With rev-vdW-DF2, we obtain for Zr(CH3NCH2)(N(CH3)2) adsorbed on Si-terminated ZrSi2(021) (axes c < a < b) a shortest Zr–Si bond length between adsorbate and surface of 2.70 Å, a d$_{min}$(Zr_ads-Zr_surf) of 3.13 Å, a shortest C–Zr bond length between adsorbate and surface of 2.51 Å, a shortest H–Zr bond length between adsorbate and surface of 2.34 Å, a shortest N–Si bond length between adsorbate and surface of 1.85 Å and a longest Zr-C bond length in the adsorbate of 2.73 Å.